Simulation summary

crystal	space group	case	method	result
Rh2In3	P-3m1, trigonal	-	PBEsol	net magnetic moment μ 0.00 Bohr magnetons per atom
Hf3SbS	P4/nmm, tetragonal	(001) facet	r2SCAN+D4	work function 4.81 eV
InGaSe3	P31c, trigonal	-	HSE06	calculated minimum direct energy gap 1.25 eV
AuInO2	R-3m, rhombohedral	-	r2SCAN+rVV10	bulk modulus B0 146 GPa